{"formula": "Sc2ZnAl3", "sg": "No. 166", "case": "niobium-on-scandium substitution, substituted fraction x = 1/8", "xc": "DFT (PBEsol)", "substitution energy [eV]": 0.64}
{"formula": "LaCoIrGe2", "sg": "No. 119", "case": "neutral antisite cobalt on the germanium sublattice, 25-atom supercell, elemental reference states", "xc": "DFT (r2SCAN)", "remark": "doubtful", "defect formation energy [eV]": 1.55}
{"formula": "Ba4MnTaO8", "sg": "No. 65", "case": "neutral hydrogen interstitial, 28 atoms/cell", "xc": "DFT (PBEsol)", "calculated gap between filled and empty levels [eV]": 0.096}
{"formula": "Fe3PtNi12", "sg": "No. 47", "case": "neutral antisite nickel on the iron sublattice (site 1 of 2), 32-atom supercell, elemental reference states", "xc": "DFT (r2SCAN)", "defect formation energy [eV]": 0.51}
{"formula": "Pd5Ag2CuAuSn3", "sg": "No. 8", "xc": "DFT (PBEsol)", "energy of formation [eV/atom]": -0.31}
{"formula": "PtTe5", "sg": "P2/m", "case": "(100) surface, 20.4 Å film", "xc": "vdW-DF3-opt2", "remark": "doubtful: it includes the strain energy of another functional's geometry", "surface energy [J/m2]": 0.40}
{"formula": "AgBi3O4Br2", "sg": "No. 38", "case": "(1 1 0) surface, d_slab = 5.9 Å", "xc": "DFT (r2SCAN)", "electron affinity [eV]": 2.90}
{"formula": "Na3Sr2CaSb2Bi", "sg": "No. 38", "xc": "PET-OMat-S (machine-learned potential)", "shear modulus (Hill average) [GPa]": 20.30, "Young's modulus (Hill average) [GPa]": 49.19, "Poisson's ratio (Hill average)": 0.211, "longitudinal speed of sound in a polycrystal [km/s]": 3.607, "transverse speed of sound in a polycrystal [km/s]": 2.182, "elastic Debye temperature [K]": 226.4}
{"formula": "D019 Ti3Sn", "sg": "No. 194", "case": "germanium-on-tin substitution, substituted fraction x = 1/6", "xc": "r2SCAN+SOC", "density of states within about 0.4 eV of the Fermi level [states/eV per atom]": 1.071}
{"formula": "TiMoN", "sg": "No. 129", "case": "neutral vacant nitrogen site, 24-atom supercell, elemental reference states", "xc": "vdW-DF-C09", "remark": "doubtful: it includes the strain energy of another functional's geometry", "defect formation energy [eV]": 3.82}
{"formula": "CoCu3Al4", "sg": "No. 123", "xc": "WC", "net moment [μB/atom]": 0.03}
{"formula": "PdNi2Sn4", "sg": "No. 12", "case": "(1 1 0) surface, d_slab = 11.6 Å", "xc": "hybrid DFT (HSE06)", "density of states within about 0.2 eV of the Fermi level [states/eV per atom]": 0.445}